Computed values

ZnBeTe2 (I-42d) / the RPA on the bulk modulus (on r²SCAN's orbitals) / RPA bulk modulus: 56.6 GPa
CrVS₃ (P1̄, triclinic) / DFT-r2SCAN / magnetic moment: 0.4 μB per atom
Sr₄CaCl₁₀ (I4/m, tetragonal) / r²SCAN+rVV10 / E_f: -2.9 eV atom⁻¹
Mg2ScSbO6 (R3) / AFQMC on the volume (with the RPA's size correction) / AFQMC bulk modulus: 173.1 GPa / V_AFQMC: 10.95 A^3/atom / volume correction ΔV/V from AFQMC: -0.3 %